Simulation summary

At the LAK on r2SCAN geometries level, an O atom (bonded to 1 In, 1 Ga and 1 Zn; 2.99 Å from the defect) at an O vacancy (charge 0; the missing O was bonded to 2 In, 1 Ga and 1 Zn; nearest metals Ga at 1.5 Å, Zn at 1.8 Å, In at 2.0 Å, In at 2.5 Å and Zn at 3.3 Å) in amorphous InGaZnO4 cooled from the melt at 3 K/ps (remark: such values missed their lab check; a learned potential made the glass) shows a ¹⁷O NMR quadrupolar coupling parameter C_Q of 5.47 MHz.